We ran r2SCAN on AuIn (P63/mmc, #194) and found that its N(E_F) is 0.41 per eV per atom. We ran r2SCAN on V3PtN (C2/m, #12) and found that its N(E_F) is 0.76 per eV per atom. We ran r2SCAN on Nb5MoSb2 (P-4m2, #115) and found that its N(E_F) is 0.38 per eV per atom. We ran r²SCAN+U on Sr4CuRh2O9 (C2, #5) and found that its N(E_F) is 0.27 per eV per atom. We ran r2SCAN on Sc3RhGa5 (Amm2) and found that its N(E_F) is 0.35 per eV per atom. We ran r2SCAN on Sr2PtGe (P21/m, #11) and found that its N(E_F) is 0.25 per eV per atom. When LaY2Sb2 (P4/mbm, #127) is calculated with r²SCAN+rVV10, the N(E_F) is 0.38 per eV per atom. We ran r2SCAN on Ti2WB6 (P6/mmm, #191) and found that its N(E_F) is 0.27 per eV per atom. We ran r2SCAN on Pt6InSb (P4/mmm, #123) and found that its N(E_F) is 0.35 per eV per atom. We ran r2SCAN on BaNiPu2S4 (Cmcm, #63) and found that its N(E_F) is 0.11 per eV per atom. We ran r2SCAN on Ba7Ir12B12 (R-3m) and found that its N(E_F) is 0.24 per eV per atom. We ran r2SCAN on Ni7Ga3 (C2/m, #12) and found that its N(E_F) is 0.49 per eV per atom. We ran r2SCAN on ThCu6 (Pnma) and found that its N(E_F) is 0.44 per eV per atom. When LaYSb (I4/mmm, #139) is calculated with r²SCAN+rVV10, the N(E_F) is 0.76 per eV per atom. We ran r2SCAN on MnP-type zirconium monotelluride and found that its N(E_F) is 0.37 per eV per atom. When La2MgN (R3m, #160) is calculated with r²SCAN+rVV10, the N(E_F) is 0.37 per eV per atom.